TM gives the monoclinic ScGaO3(001) surface (C2/c, monoclinic) (film thickness 7.9 Å) (remark: doubtful: it includes the strain energy of another functional's geometry) a surface energy γ of 1.49 J m-2.
DFT (r2SCAN) gives the (0001) surface of Ni2InGa2 (P-3m1) (9.7 Å film) a surface energy γ of 1.49 J m-2.
DFT-PBEsol gives the trigonal Cu3In2(0001) surface (P-3m1, trigonal) (film thickness 16.1 Å) a surface energy γ of 1.08 J m-2.
EAM (force field) gives the tetragonal AgCu7(100) surface (I4/mmm, tetragonal) (film thickness 5.5 Å) a surface energy γ of 1.24 J m-2.
DFT (r2SCAN) predicts that the rhombohedral Co2Al3(10-11) surface (R-3m, rhombohedral) (film thickness 4.7 Å) has a surface energy γ of 1.50 J m-2.
r2SCAN+D3(BJ)-ATM gives the (001) surface of V2TiO5 (Cmcm) (9.7 Å film) (remark: doubtful: it includes the strain energy of another functional's geometry) a surface energy γ of 1.34 J m-2.
hybrid DFT (HSE06) predicts that the orthorhombic Ca4AgCuN2(010) surface (Amm2, orthorhombic) (film thickness 8.8 Å) (remark: doubtful: it includes the strain energy of another functional's geometry) has a surface energy γ of 1.10 J m-2.
DFT (r2SCAN) gives the tetragonal YScCr2O8(100) surface (I-4m2, tetragonal) (film thickness 3.5 Å) a surface energy γ of 0.69 J m-2.